Al2Si2O7 in C2/c, #15 / HSE / calculated bandgap: 7.2 eV
Sr3MgV12O32 in C2/m, #12 / r2SCAN+U / volume per atom: 14 Å³ per atom
Ta2NbB2 in P4/mbm, (201) surface / r²SCAN / surface energy γ: 3.1 J m-2
BiS2 in C2/m, neutral S vacancy, S-rich / r2SCAN+rVV10 / E_f: 0.7 eV
CdAlAsS in R3m, #160 / r²SCAN / bulk elastic modulus: 68 GPa
(01-1) Ga31SbO48 surface in P1, #1 / r²SCAN / surface energy γ: 1.1 J m-2
(12-31) Y2Ni12As7 surface in P-6, #174, treated as non-magnetic / r²SCAN / surface energy γ: 1.2 J m-2
LuSc(BO3)2 in R-3, #148 / HSE / calculated bandgap: 6.6 eV